Simulation summary

When Sc2SiTe [R-3m, no. 166] is calculated with DFT (r2SCAN) (remark: metallic, and in good metals electrons carry most of the heat), the electronic heat conductivity λ_e at 300 K by the Wiedemann–Franz–Lorenz law is 34 W/m-K, the K/μ is 1.63, the speed of sound (longitudinal) is 5.44 km/s, the S-wave velocity V_S is 3.16 km/s, the average elastic wave velocity v_m is 3.51 km/s, the Debye temperature θ_D is 367 K and the minimal lattice thermal conductivity (k_min) is 0.81 W/m-K.